{"formula": "BaCa₃Pd", "sg": "I4mm, No. 107", "xc": "PET-OMat-S (machine-learned potential)", "elastic modulus C44 [GPa]": 8.66, "Poisson's ratio (Hill)": 0.254, "vL (polycrystal) [km/s]": 3.220, "transverse elastic wave velocity in the polycrystal [km/s]": 1.850, "Debye temperature (elastic) [K]": 178.7}
{"formula": "H₄NiRb₂", "case": "(100) surface slab, ≈9-Å-thick layer with the outermost H substituted by Cl, indices in the ordered crystal's lattice basis", "xc": "HSE06 hybrid DFT", "calculated min. direct gap [eV]": 2.887}
{"formula": "artroeite (AlF₃H₂O₂Pb)", "xc": "SevenNet-l3i5 (machine-learned potential)", "ΔHf [eV/atom]": -2.3}
{"formula": "Ru2IrCuAl2", "sg": "P4/mmm", "case": "(110) surface, 8.4 Å film", "xc": "BEEF-vdW", "surface energy [J m⁻²]": 2.1}